rev-vdW-DF2 gives an ordered monolayer of the carboxylic acid C8H8O2 (R-COOH → RCOO* + H*, R = benzyl, H* on a surface anion) on alpha-phase Al2O3 with a clean exposed (0001) plane (Γ = 5.11 molecules nm⁻², 2/cell) (remark: this kind of calculation missed its lab check; such changes were mostly too negative; includes a rearrangement of the surface) a WF shift vs. uncoated substrate (flat-band vacuum-level step) of -0.81 eV.